formula, space group, system, theory, remark, highest optical phonon frequency at Γ [cm^-1]
BaGaAlSe4, P4/nbm, +1.5% biaxial strain in the (001) plane, rVV10, without LO-TO splitting, 368
In-Rh-Ga compound In3RhGa2, "Immm, #71", -, GGA-PBEsol, without LO-TO splitting, 196
gallium sesquiselenide, "I41md, #109", +2.4% biaxial strain in the (001) plane, r²SCAN, without LO-TO splitting, 295
Sc-Co-Zn compound ScCoZn, "Imma, #74", -, HSE, without LO-TO splitting, 316
Zn-Al-Sn-Bi compound ZnAl2SnBi4, "I-42m, #121", -, DFT-LDA, without LO-TO splitting, 298
potassium barium arsenide KBaAs, "F-43m, #216", -, GGA-PBEsol, without LO-TO splitting, 131
SnGeN2, "I-42d, #122", on the lattice of ZnGeN2, PET-MAD-S 1.6 (machine-learned potential), without LO-TO splitting, 959
W-Mo-Ru compound W3MoRu2, "P4/mmm, #123", -, MACE-MPA-0 (machine-learned potential), without LO-TO splitting, 196